DFT results

HSE06 on r²SCAN geometries predicts that Cl_i at the interstitial-type Frank partial in Si (No. 227) (Burgers vector 1/3⟨111⟩, line along ⟨110⟩, fault plane (111), core structure: 5/7 ring, with every atom fourfold, one defect per 15.4 Å of line) (remark: the same calculation in r2SCAN missed its lab check) has a defect–dislocation binding energy at EF = EV + 0.19 eV, positive for attraction of 2.16 eV and a defect–dislocation binding energy at EF = EV + 0.8 eV, positive for attraction of 2.16 eV.